{"formula": "kravtsovite (PdAg2S)", "case": "(110) surface", "xc": "DFT (r2SCAN)", "vacuum work function [eV]": 4.2}
{"formula": "As4 Ir2 Sn1 Te1(010) surface", "sg": "Pnnm", "xc": "DFT (r2SCAN)", "vacuum work function [eV]": 4.8}
{"formula": "Pd1 Ru1 Sb1 Te3(001) surface", "sg": "P21", "xc": "r²SCAN+rVV10", "vacuum work function [eV]": 4.9}
{"formula": "B1 Mo1 Re2(011) surface", "sg": "Cmcm", "xc": "DFT (r2SCAN)", "vacuum work function [eV]": 4.9}
{"formula": "Hf2 N1 O2 Ta1(010) surface", "sg": "Amm2", "xc": "DFT (r2SCAN)", "vacuum work function [eV]": 3.7}
{"formula": "Al4 Au3 Pt3 Zn2(01-13) surface", "sg": "P-3m1", "xc": "DFT (r2SCAN)", "vacuum work function [eV]": 4.8}
{"formula": "Ba1 Os1 Sc2(001) surface", "sg": "P4/nmm", "xc": "DFT (r2SCAN)", "vacuum work function [eV]": 2.7}
{"formula": "Al5 Fe2(11-20) surface", "sg": "P63/mmc", "xc": "DFT (r2SCAN)", "vacuum work function [eV]": 4.2}
{"formula": "LiTa3Os4", "sg": "R-3m", "case": "(0001) surface", "xc": "DFT (r2SCAN)", "vacuum work function [eV]": 4.0}
{"formula": "Li29Mg6Ni4", "sg": "I4/mmm", "case": "(001) surface", "xc": "DFT (r2SCAN)", "vacuum work function [eV]": 2.8}
{"formula": "Os2 Pr1(010) surface", "sg": "Ama2", "xc": "r²SCAN+rVV10", "vacuum work function [eV]": 2.8}
{"formula": "D0a Cu3Al(021) surface", "xc": "DFT (r2SCAN)", "vacuum work function [eV]": 4.7}
{"formula": "Mo1 Ni1 Pd1(013) surface", "sg": "Pmmn", "case": "no spin", "xc": "DFT (r2SCAN)", "vacuum work function [eV]": 4.8}
{"formula": "Hf3 Ru4 Ta1(100) surface", "sg": "Im-3m", "xc": "DFT (r2SCAN)", "vacuum work function [eV]": 3.5}
{"formula": "Fe2 Sc1 V1(110) surface", "sg": "Fm-3m", "xc": "DFT (r2SCAN)", "vacuum work function [eV]": 3.9}
{"formula": "HgZr4N3", "sg": "R-3m", "case": "(01-18) surface", "xc": "DFT (r2SCAN)", "vacuum work function [eV]": 3.0}